| Crystal | Space group | Functional | Result |
|---|---|---|---|
| tetragonal ZnGaAlS₄ | I4̄, No. 82 | r2SCAN+rVV10 | mean atomic volume 20.6 Å^3/atom |
| orthorhombic CaPtO₃ | Cmcm, No. 63 | r2SCAN | elastic shear modulus 81 GPa; modulus of elasticity 209 GPa |
| tetragonal LuNbGe | P4/nmm, No. 129 | r2SCAN+rVV10 | theoretical density 9.45 g/cc; decomposition energy (negative if stable) -42 meV atom⁻¹; cohesive energy (E_coh) 5.88 eV/atom; DOS at EF 0.37 per eV per atom |
| trigonal Ba₃FeNb₂O₉ | P3̄m1, No. 164 | r2SCAN | mean atomic volume 13.7 Å^3/atom |